PBEsol on HSE06 geometries gives a vanadium substitutional on Si complexed with Si on the C site in 4H-silicon carbide (4H polytype, charge 0, spin 1/2, on the quasi-cubic site of C and the quasi-cubic site of Si, about C1 symmetry, nucleus: C with 3 Si at 1.86 to 1.90 Å and 1 V at 1.90 Å, 1.9 Å from the atom with the most spin) a ¹³C isotropic hyperfine parameter a_iso of -11.6 MHz, a dipolar ¹³C hyperfine coupling constant T (A∥ = a_iso + 2T) of -1.02 MHz and a Voronoi spin population of the atom of -0.018 electrons.
PBEsol on HSE06 geometries predicts that a C self-interstitial complexed with an As substitutional in cubic diamond (carbon) (charge 0, spin 1/2, about Cs symmetry, nucleus: C with 3 C at 1.33 to 1.45 Å and 1 As at 2.01 Å, part of the defect, 1.33 Å from the atom with the most spin) (remark: its atoms moved far from the named sites) has a ¹³C isotropic hyperfine parameter a_iso of -19.1 MHz, a dipolar ¹³C hyperfine coupling constant T (A∥ = a_iso + 2T) of -2.32 MHz and a Voronoi spin population of the atom of 0.009 electrons.